We ran r2SCAN on Cu2HgSiS3Se (Cm) and found that its bulk modulus is 76 GPa.
We ran AM05 on UCo5Si3 (P4/mmm) (+1.5% biaxial strain in the (001) plane) and found that its density of states within about 0.2 eV of the Fermi level is 1.641 states/eV per atom, its spin polarisation near the Fermi level is 28.00 % and its largest spin moment on one atom is 1.303 μB.
We ran vdW-DF on tetragonal Fe4Pd4Pt5 (I4/m, tetragonal) and found that its density of states within about 0.4 eV of the Fermi level is 0.848 states/eV per atom, its spin polarisation near the Fermi level is -38.63 % and its largest spin moment on one atom is 3.052 μB.
When monoclinic Y2Co2CIn2 (C2/m, monoclinic) (pressure: 10 GPa) is calculated with PBEsol, the volume is 16.5 Å³/atom.
When AlBiSe (Pnma) is calculated with LAK, the volume is 30.9 Å³/atom.
We ran HISS on NbCo3Si4 (R3) and found that its volume is 12.0 Å³/atom.
When orthorhombic Fe3Ir (Immm, orthorhombic) is calculated with MACE-MPA-0 (machine-learned potential), the shear modulus (Hill average) is 86.97 GPa, the Young's modulus (Hill average) is 227.6 GPa, the Poisson's ratio (Hill average) is 0.308, the longitudinal speed of sound in a polycrystal is 5.189 km/s, the transverse speed of sound in a polycrystal is 2.732 km/s and the elastic Debye temperature is 388.6 K.
When tetragonal Cs2AgSiBr5Cl (I4mm, tetragonal) is calculated with PBEsol (remark: without LO-TO splitting), the top optical phonon is 254 cm-1.
When trigonal TaZrSTe3 (P3m1, trigonal) is calculated with r2SCAN+rVV10, the volume is 26.7 Å³/atom.
When rhombohedral PbCdSSe (R-3m, rhombohedral) is calculated with PET-MAD-S 1.6 (machine-learned potential), the volume is 24.6 Å³/atom.
When Pb5Hg2Se2Te5 (R3m) is calculated with r2SCAN, the volume is 31.7 Å³/atom.
When delafossite copper aluminum oxide (R-3m, rhombohedral) (+3% [1-100] uniaxial strain) is calculated with HSE06 (remark: doubtful: the result may have an error that comes from the set-up or the analysis), the calculated band gap is 3.43 eV.
We ran PBEsol on BaSrMg2Ag2 (Cmcm) and found that its density of states within about 0.4 eV of the Fermi level is 0.674 states/eV per atom and its energy relative to the Fmm2 order is -0.422 meV/atom.
When monoclinic Fe10SnPb (C2/m, monoclinic) is calculated with r2SCAN, the net moment is 2.21 μB/atom.
When orthorhombic GaBN2 (Aem2, orthorhombic) (pressure: 1 GPa) is calculated with r2SCAN+rVV10, the volume is 10.4 Å³/atom.
When monoclinic Cu3Ga3Se4Te2 (Cm, monoclinic) is calculated with r2SCAN+D3(BJ), the density is 5.477 g/cm³, the mean distance to the nearest neighbour is 2.394 Å, the lattice constant a is 16.04 Å, the lattice constant b is 3.951 Å, the lattice constant c is 10.24 Å and the β of the conventional cell is 114.9 °.